First-principles data

Calculations on one In atom on free-standing monolayer 1H-WSe2 with two Se vacancies, one in each face and as close as they can be with RPBE on r²SCAN+rVV10 geometries (remark: the same calculation in r2SCAN+rVV10 missed its lab check) yield a binding energy (at its deepest site, against the free atom, positive if bound) of 1.40 eV and an energy relative to an adatom on the pristine sheet (at its deepest site) of -1.30 eV. With rev-vdW-DF2 on r²SCAN+rVV10 geometries, we obtain for one Pd atom on free-standing monolayer 1H-WSe2 with a vacancy of one W and three of its Se neighbours (cut from the upper face) (remark: the same calculation in r2SCAN+rVV10 missed its lab check) a binding energy (at its deepest site, against the free atom, positive if bound) of 4.65 eV, an energy relative to the free atom (at the transition state for passing through) of -4.01 eV, an energy relative to an adatom on the pristine sheet (at its deepest site) of -2.69 eV and an energy relative to an adatom on the pristine sheet (at the transition state for passing through) of -2.05 eV. Calculations on single Pt atom on unsupported graphene with one V_C point defect with r²SCAN+rVV10 (remark: this method missed its lab check) yield a binding energy (at its deepest site, against the free atom, positive if bound) of 7.50 eV, an energy relative to the free atom (at the transition state for passing through) of -4.31 eV, an energy relative to bulk Pt (at its deepest site) of -1.39 eV, an energy relative to bulk Pt (at the transition state for passing through) of 1.80 eV, an energy relative to an adatom on the pristine sheet (at its deepest site) of -5.75 eV and an energy relative to an adatom on the pristine sheet (at the transition state for passing through) of -2.56 eV. With r²SCAN+rVV10, we obtain for one Bi atom on free-standing monolayer 1H-MoTe2 with two Te vacancies, one in each face and as close as they can be (remark: this method missed its lab check) a binding energy (at its deepest site, against the free atom, positive if bound) of 2.71 eV, an energy relative to the free atom (at the transition state for passing through) of -2.03 eV, an energy relative to bulk Bi (at its deepest site) of -0.16 eV, an energy relative to bulk Bi (at the transition state for passing through) of 0.52 eV, an energy relative to an adatom on the pristine sheet (at its deepest site) of -2.34 eV and an energy relative to an adatom on the pristine sheet (at the transition state for passing through) of -1.66 eV. With RPBE-D3(0) on r²SCAN+rVV10 geometries, we obtain for one O atom on unsupported defective graphene (single C vacancy) (remark: barely checked against measurements) a binding energy (at its deepest site, against the free atom, positive if bound) of 7.23 eV, an energy relative to ½ O2 (at its deepest site) of -4.35 eV and an energy relative to an adatom on the pristine sheet (at its deepest site) of -5.41 eV. Calculations on isolated Pd atom on substrate-free 1H-MoSe2 single layer with a through-thickness Se divacancy, one Se atom missing from each face at the same lateral site with HSE06+rVV10 on r²SCAN+rVV10 geometries (remark: the same calculation in r2SCAN+rVV10 missed its lab check) yield a binding energy (at its deepest site, against the free atom, positive if bound) of 3.88 eV, an energy relative to the free atom (at the transition state for passing through) of -1.34 eV, an energy relative to an adatom on the pristine sheet (at its deepest site) of -1.81 eV and an energy relative to an adatom on the pristine sheet (at the transition state for passing through) of 0.74 eV. With r²SCAN+rVV10, we obtain for one Ni atom on free-standing pristine graphene sheet under 6% biaxial tension (remark: this method missed its lab check) a binding energy (at its deepest site, against the free atom, positive if bound) of 1.90 eV, an energy relative to the free atom (at the transition state for passing through) of 0.96 eV, an energy relative to bulk Ni (at its deepest site) of 2.95 eV and an energy relative to bulk Ni (at the transition state for passing through) of 5.81 eV. Calculations on the Ag-Cl complex formed by replacing two Cu atoms with one Ag and one Cl in Cu [Fm-3m] (supercell size: 108 sites) with RPBE on rescaled r²SCAN geometries (remark: the same calculation in r2SCAN missed its lab check on indium's pairs in Cu and Ag) yield a binding energy (of the most stable configuration found, positive if they attract) of 0.093 eV. With rev-vdW-DF2 on r²SCAN+rVV10 geometries, we obtain for one In atom on free-standing monolayer h-BN with a single B vacancy whose 3 rim atoms are replaced by O (remark: the same calculation in r2SCAN+rVV10 missed its lab check) a binding energy (at its deepest site, against the free atom, positive if bound) of 0.42 eV, an energy relative to the free atom (at the transition state for passing through) of 4.46 eV, an energy relative to an adatom on the pristine sheet (at its deepest site) of -0.13 eV and an energy relative to an adatom on the pristine sheet (at the transition state for passing through) of 4.75 eV. With r²SCAN+rVV10, we obtain for one Ir atom on unsupported monolayer 1H-MoS2 with a 21.8° tilt boundary of pentagon-heptagon pairs, Mo-Mo bonded (remark: this method missed its lab check) a binding energy (at its deepest site, against the free atom, positive if bound) of 6.42 eV, an energy relative to the free atom (at the transition state for passing through) of -5.23 eV, an energy relative to bulk Ir (at its deepest site) of 1.16 eV, an energy relative to bulk Ir (at the transition state for passing through) of 2.36 eV, an energy relative to an adatom on the pristine sheet (at its deepest site) of -3.22 eV and an energy relative to an adatom on the pristine sheet (at the transition state for passing through) of -2.03 eV. Calculations on interstitial H paired with Cu substituting for Al in Al [Fm-3m] (108-site supercell, pair distance 1.80 Å, no shared host neighbors, H coordinated to 3 Al) with RPBE on rescaled r²SCAN geometries (remark: not checked against measurements; takes r2SCAN's k-mesh correction, which is too large for this functional) yield a binding energy (positive if they attract) of 0.039 eV. With rev-vdW-DF2 on r²SCAN+rVV10 geometries, we obtain for a single Pd adatom on suspended graphene with a six-atom vacancy formed by removing one hexagonal ring (remark: the same calculation in r2SCAN+rVV10 missed its lab check) a binding energy (at its deepest site, against the free atom, positive if bound) of 6.76 eV and an energy relative to an adatom on the pristine sheet (at its deepest site) of -5.46 eV. Calculations on isolated Zn atom on defective free-standing ML GaS (one V_S, upper face) with r²SCAN+rVV10 (remark: this method missed its lab check; may not be converged; a lower state that displaces an atom of the sheet isn't counted) yield a binding energy (at its deepest site, against the free atom, positive if bound) of 0.81 eV, an energy relative to bulk Zn (at its deepest site) of 0.88 eV and an energy relative to an adatom on the pristine sheet (at its deepest site) of -0.69 eV. With HSE06+rVV10 on r²SCAN+rVV10 geometries, we obtain for a single K adatom on suspended graphene with a six-atom vacancy formed by removing one hexagonal ring (remark: the same calculation in r2SCAN+rVV10 missed its lab check) a binding energy (at its deepest site, against the free atom, positive if bound) of 3.10 eV, an energy relative to the free atom (at the transition state for passing through) of -3.03 eV, an energy relative to an adatom on the pristine sheet (at its deepest site) of -1.76 eV and an energy relative to an adatom on the pristine sheet (at the transition state for passing through) of -1.69 eV. Calculations on individual Li atom on a free-standing 1H-WS2 membrane with a defect cut from its upper face by removing one W and three S atoms bonded to it with r²SCAN+rVV10 (remark: this method missed its lab check) yield a binding energy (at its deepest site, against the free atom, positive if bound) of 2.74 eV, an energy relative to the free atom (at the transition state for passing through) of -2.40 eV, an energy relative to bulk Li (at its deepest site) of -1.12 eV, an energy relative to bulk Li (at the transition state for passing through) of -0.78 eV, an energy relative to an adatom on the pristine sheet (at its deepest site) of -1.29 eV and an energy relative to an adatom on the pristine sheet (at the transition state for passing through) of -0.95 eV. With RPBE on r²SCAN+rVV10 geometries, we obtain for a lone molybdenum (Mo) atom on free-standing pristine monolayer 1H-WSe2, lattice stretched 6% in both in-plane directions (remark: the same calculation in r2SCAN+rVV10 missed its lab check) a binding energy (at its deepest site, against the free atom, positive if bound) of 3.44 eV. Calculations on one Na atom on free-standing pristine monolayer GaSe with HSE06+rVV10 on r²SCAN+rVV10 geometries (remark: the same calculation in r2SCAN+rVV10 missed its lab check; may not be converged) yield a binding energy (at its deepest site, against the free atom, positive if bound) of 0.61 eV and an energy relative to the free atom (at the transition state for passing through) of 0.90 eV. Calculations on Ta single atom on suspended monolayer h-BN with a single V_B defect with RPBE on r²SCAN+rVV10 geometries (remark: the same calculation in r2SCAN+rVV10 missed its lab check) yield a binding energy (at its deepest site, against the free atom, positive if bound) of 10.98 eV, an energy relative to the free atom (at the transition state for passing through) of -9.51 eV, an energy relative to an adatom on the pristine sheet (at its deepest site) of -10.88 eV and an energy relative to an adatom on the pristine sheet (at the transition state for passing through) of -9.42 eV. Calculations on Mg (single atom) / free-standing pristine 1L 1T-ZrS2 with RPBE on r²SCAN+rVV10 geometries (remark: the same calculation in r2SCAN+rVV10 missed its lab check; may not be converged) yield a binding energy (at its deepest site, against the free atom, positive if bound) of 1.46 eV and an energy relative to the free atom (at the transition state for passing through) of 1.67 eV. Calculations on a lone iridium (Ir) atom on free-standing pristine monolayer 1H-WSe2, lattice stretched 4% in both in-plane directions with r²SCAN+rVV10 (remark: this method missed its lab check) yield a binding energy (at its deepest site, against the free atom, positive if bound) of 4.74 eV, an energy relative to the free atom (at the transition state for passing through) of -2.84 eV, an energy relative to bulk Ir (at its deepest site) of 2.84 eV and an energy relative to bulk Ir (at the transition state for passing through) of 4.74 eV. With rev-vdW-DF2, we obtain for one Ni atom on free-standing monolayer 1H-NbS2 with two S vacancies, one in each face and as close as they can be (remark: the same calculation in r2SCAN+rVV10 missed its lab check) a binding energy (at its deepest site, against the free atom, positive if bound) of 4.91 eV, an energy relative to the free atom (at the transition state for passing through) of -3.94 eV, an energy relative to bulk Ni (at its deepest site) of -0.03 eV, an energy relative to bulk Ni (at the transition state for passing through) of 0.94 eV, an energy relative to an adatom on the pristine sheet (at its deepest site) of -0.33 eV and an energy relative to an adatom on the pristine sheet (at the transition state for passing through) of 0.64 eV. Calculations on Hf adatom on free-standing graphene with a H-passivated six-atom pore (one ring missing), one H on each of the 6 rim atoms with r²SCAN+rVV10 (remark: this method missed its lab check; a lower state that displaces an atom of the sheet isn't counted) yield a binding energy (at its deepest site, against the free atom, positive if bound) of 2.24 eV, an energy relative to bulk Hf (at its deepest site) of 4.45 eV and an energy relative to an adatom on the pristine sheet (at its deepest site) of -0.60 eV. Calculations on a single Ru adatom on free-standing monolayer h-BN with one B monovacancy under 4% biaxial tensile strain with r²SCAN+rVV10 (remark: this method missed its lab check) yield a binding energy (at its deepest site, against the free atom, positive if bound) of 8.86 eV, an energy relative to the free atom (at the transition state for passing through) of -7.81 eV, an energy relative to bulk Ru (at its deepest site) of -2.19 eV, an energy relative to bulk Ru (at the transition state for passing through) of -1.14 eV, an energy relative to an adatom on the pristine sheet (at its deepest site) of -7.59 eV and an energy relative to an adatom on the pristine sheet (at the transition state for passing through) of -6.54 eV. With HSE06+rVV10 on r²SCAN+rVV10 geometries, we obtain for one Fe atom on free-standing graphene with a 555-777 divacancy (remark: the same calculation in r2SCAN+rVV10 missed its lab check) a binding energy (at its deepest site, against the free atom, positive if bound) of 1.81 eV, an energy relative to the free atom (at the transition state for passing through) of 1.46 eV, an energy relative to an adatom on the pristine sheet (at its deepest site) of -1.67 eV and an energy relative to an adatom on the pristine sheet (at the transition state for passing through) of 1.60 eV.